First-principles data

| Compound | Space group | System | Functional | Remark | Result |
|---|---|---|---|---|---|
| tantalum molybdenum nitride (TaMo3N6) | P6_3/mcm, #193 | (11-22) facet | r2SCAN | - | surface energy σ 1.85 J/m^2 |
| cesium lithium tungsten sulfide (CsLiWS4) | I-4, #82 | (100) facet, against: water | band alignment (HSE06, as a correction to r2SCAN+rVV10) | - | HER driving force of conduction-band electrons at pH 7 from HSE06 0.09 eV; depth of the valence band edge below the water oxidation level at pH 7 with the HSE06 hybrid functional 1.48 eV; minimum HSE06 band-edge margin of the lowest-energy surface for straddling the water redox potentials at neutral pH 0.09 eV |
| iron cobalt phosphide (Fe4CoP4) | Cm, #8 | - | r2SCAN | - | magnetic moment per atom 0.00 μ_B/atom |
| titanium silver carbide (Ti2AgC) | P-3m1, #164 | (0001) facet | r2SCAN | on (0001), next to Ag | r2SCAN activation energy for H2O dissociation from the gas phase 1.21 eV; r2SCAN activation energy for dissociation of adsorbed H2O 1.49 eV; r2SCAN transition-state energy for H2O dissociation 1.21 eV |
| platinum scandium sulfide (PtSc2S4) | P-1, #2 | - | r2SCAN | - | volume 20.5 Å³ per atom |
| Mg16Sb8N23Cl | P1, #1 | - | r2SCANh | - | computed band-gap energy 1.72 eV |
| Er6PtI10 | P-1 | no spin | r2SCAN+rVV10 | - | mass per unit volume 6.63 g/cc |
| ZnGeO3 | R-3 | - | r2SCAN | - | mass per unit volume 6.22 g/cc; cohesive energy per atom 4.51 eV atom⁻¹ |
| Li6Cd2ZnSi3Se12 | I-4, #82 | - | HSE06 | - | computed fundamental gap including spin–orbit effects 3.50 eV |
| lanthanum tantalum oxide (LaTa2O6) | C2/m, #12 | - | r2SCAN | - | volume 14.2 Å³ per atom |
| nickel palladium silicide (NiPd3Si4) | C2/m, #12 | - | r2SCAN | - | magnetic moment per atom 0.00 μ_B/atom |
| LiCl·H2O | Pmma | - | r2SCAN+rVV10 | - | shear modulus of elasticity 16 GPa; Young's modulus (Y) 41 GPa |
| intermetallic HfTaCo5Ni | Immm, #71 | - | r2SCAN | - | volume 12.2 Å³ per atom |
| CdF2·H2O | P2_1, #4 | - | r2SCAN+rVV10 | - | mass per unit volume 4.59 g/cc; E_compound − E_competing phases 17 meV per atom; cohesive energy per atom 3.55 eV atom⁻¹ |
| copper scandium oxide (CuSc3O6) | Ia-3, #206 | - | r2SCAN | - | E_form -2.97 eV atom⁻¹ |
| Cs2GaAlSe3S | C2/c | - | r2SCAN | - | mass per unit volume 4.20 g/cc; E_compound − E_competing phases 31 meV per atom; cohesive energy per atom 3.59 eV atom⁻¹ |